When Ru2B in Pnnm is calculated with r2SCAN+SOC, the density of states within about 0.4 eV of the Fermi energy is 0.866 states/eV per atom.

When rock-salt vanadium monocarbide in Fm-3m is calculated with SCAN, the density of states within about 0.4 eV of the Fermi energy is 0.533 states/eV per atom.

When YGe in P21/m is calculated with LDA (VWN), the density of states within about 0.4 eV of the Fermi energy is 0.536 states/eV per atom.

When LaLuSeS in Cm is calculated with HSE12s, the density of states within about 0.4 eV of the Fermi energy is 0.344 states/eV per atom.